Task: estimate the PBEsol+DMFT result for Pd5AuIn4 [P4/mmm].
Answer: largest lasting moment of a d shell in the paramagnet 0.012 μB, largest instantaneous moment of a d shell 0.630 μB and mass enhancement of the quasiparticles 1.005

Task: estimate the PBEsol+DMFT result for NiRhF6 [R-3].
Answer: largest lasting moment of a d shell in the paramagnet 1.891 μB and largest instantaneous moment of a d shell 1.920 μB

Task: estimate the PBEsol+DMFT result for NiGeO3 [R32] (R32 ordering, 88% unlike pairs) (remark: not the ground state).
Answer: largest lasting moment of a d shell in the paramagnet 1.879 μB and largest instantaneous moment of a d shell 1.913 μB

Q: What does PBEsol+DMFT give for SrNiP6 [C2/m]?
A: The largest lasting moment of a d shell in the paramagnet is 0.000 μB and the largest instantaneous moment of a d shell is 0.928 μB.

Q: What does PBEsol+DMFT give for HTT La2NiO4?
A: The largest lasting moment of a d shell in the paramagnet is 1.824 μB and the largest instantaneous moment of a d shell is 1.879 μB.

Q: What does PBEsol+DMFT give for SrMnP [P4/nmm] (at 4.5 GPa)?
A: The largest lasting moment of a d shell in the paramagnet is 1.480 μB, the largest instantaneous moment of a d shell is 2.337 μB and the mass enhancement of the quasiparticles is 2.955.

Q: What does PBEsol+DMFT give for Sc2Ni2Zn [Immm] ((010) in-plane biaxial strain of -1.5%)?
A: The largest lasting moment of a d shell in the paramagnet is 0.032 μB, the largest instantaneous moment of a d shell is 0.985 μB and the mass enhancement of the quasiparticles is 1.083.

Q: What does PBEsol+DMFT give for NbWMoS6 [P3m1] (-3% uniaxial strain along [11-20])?
A: The largest lasting moment of a d shell in the paramagnet is 0.196 μB and the largest instantaneous moment of a d shell is 1.688 μB.

Task: estimate the PBEsol+DMFT result for SrPdSb3 [I4mm].
Answer: largest lasting moment of a d shell in the paramagnet 0.028 μB, largest instantaneous moment of a d shell 0.660 μB and mass enhancement of the quasiparticles 1.007

Task: estimate the PBEsol+DMFT result for Ag3Mn3VS8 [R-3m] (+0.75% biaxial strain in the (0001) plane).
Answer: largest lasting moment of a d shell in the paramagnet 3.562 μB and largest instantaneous moment of a d shell 3.746 μB

Task: estimate the PBEsol+DMFT result for CoCuBi [F-43m].
Answer: largest lasting moment of a d shell in the paramagnet 1.223 μB, largest instantaneous moment of a d shell 1.694 μB and mass enhancement of the quasiparticles 3.868

Q: What does PBEsol+DMFT give for Ru5NiSi6 [C2/m] (-1% strain applied along the [010] axis)?
A: The largest lasting moment of a d shell in the paramagnet is 0.129 μB, the largest instantaneous moment of a d shell is 1.403 μB and the mass enhancement of the quasiparticles is 1.153.

Task: estimate the PBEsol+DMFT result for L21 TiCo2Al.
Answer: largest lasting moment of a d shell in the paramagnet 0.339 μB, largest instantaneous moment of a d shell 1.581 μB and mass enhancement of the quasiparticles 1.639

Q: What does PBEsol+DMFT give for Ta3NbW2Co2 [Pmm2]?
A: The largest lasting moment of a d shell in the paramagnet is 0.447 μB, the largest instantaneous moment of a d shell is 1.728 μB and the mass enhancement of the quasiparticles is 1.400.

Q: What does PBEsol+DMFT give for NiPtTe10 [C2/m] ((001) in-plane biaxial strain of +1%)?
A: The largest lasting moment of a d shell in the paramagnet is 0.105 μB, the largest instantaneous moment of a d shell is 1.022 μB and the mass enhancement of the quasiparticles is 1.067.

Task: estimate the PBEsol+DMFT result for inverse Heusler Mn2CoGe [F-43m].
Answer: largest lasting moment of a d shell in the paramagnet 2.789 μB and largest instantaneous moment of a d shell 3.110 μB

Task: estimate the PBEsol+DMFT result for Mn4GeC2As [P-6m2].
Answer: largest lasting moment of a d shell in the paramagnet 1.233 μB, largest instantaneous moment of a d shell 2.227 μB and mass enhancement of the quasiparticles 2.793

Task: estimate the PBEsol+DMFT result for B19 TiAu [Pmma] (+1.5% [010] uniaxial strain, lateral dimensions fixed).
Answer: largest lasting moment of a d shell in the paramagnet 0.610 μB, largest instantaneous moment of a d shell 1.750 μB and mass enhancement of the quasiparticles 1.641

Task: estimate the PBEsol+DMFT result for pyrochlore Lu2V2O7 [Fd-3m] (8 GPa).
Answer: largest lasting moment of a d shell in the paramagnet 0.977 μB and largest instantaneous moment of a d shell 1.522 μB

Task: estimate the PBEsol+DMFT result for ZrMn2P2 [I4/mmm].
Answer: largest lasting moment of a d shell in the paramagnet 0.355 μB, largest instantaneous moment of a d shell 1.855 μB and mass enhancement of the quasiparticles 1.366

Q: What does PBEsol+DMFT give for β-Cr2N [P-31m] (at 8 GPa)?
A: The largest lasting moment of a d shell in the paramagnet is 0.444 μB, the largest instantaneous moment of a d shell is 2.041 μB and the mass enhancement of the quasiparticles is 1.513.

Q: What does PBEsol+DMFT give for Mn4AuAl5 [P4/mmm]?
A: The largest lasting moment of a d shell in the paramagnet is 2.234 μB and the largest instantaneous moment of a d shell is 2.740 μB.

Task: estimate the PBEsol+DMFT result for vanadium digermanide [P6222] ((11-20) in-plane biaxial strain of +2.4%).
Answer: largest lasting moment of a d shell in the paramagnet 0.374 μB, largest instantaneous moment of a d shell 1.942 μB and mass enhancement of the quasiparticles 1.348

Q: What does PBEsol+DMFT give for VMnFeGa [F-43m] (+1.2% strain applied along the [111] axis)?
A: The largest lasting moment of a d shell in the paramagnet is 0.709 μB, the largest instantaneous moment of a d shell is 2.049 μB and the mass enhancement of the quasiparticles is 1.631.